Computed values

[PBE0-D3(BJ)//ωB97X-D3(BJ)] the gas-phase dissociative ionization e⁻ + Rh(SiH3)(CO)3 → Rh(SiH3)(CO)2⁺ + CO + 2 e⁻ (remark: not checked against measurements): thermodynamic threshold (T = 0 K) = 9.34 eV